Computed values

Formula	Case	Method	Remark	Bader atomic charge q(Hf) in the electronic ground state [e]	Bader charge of Hf with the core hole (hole charge included) [e]
clean m-HfO₂(001)	surface Hf atom (bonded to 6 O, and to Cl of the adsorbate; 1.1 Å below the adsorbate-free surface's top heavy atom) beside intact adsorbed HfCl4, 0.95 nm⁻² coverage	r²SCAN on r²SCAN+rVV10 geometries	the surface is metastable, as it has a lower form; partly dissociated, with a bond stretched by over 18%; a bond of the surface opens	2.63	2.77